Computed values

Calculations on rhombohedral Bi2Te3 (No. 166) (-3.6% strain applied along the [1-100] axis) with GFN1-xTB (tight binding) yield an energy relative to the unstrained cell of 3.253 meV/atom and a uniaxial stress, positive in tension of -0.893 GPa.